Simulation summary

formula, case, functional, remark, Zr 4d share of the extra electron's orbital in the relaxed anion [%], C 2p share of the extra electron's orbital in the relaxed anion [%], root-mean-square radius of the extra electron's orbital in the relaxed anion [Å]
gaseous ZrCpMe, name: (cyclopentadienyl)(methyl)zirconium, ωB97M-V//ωB97X-D3(BJ), a ground state's spin is unsure, 83, 12, 1.8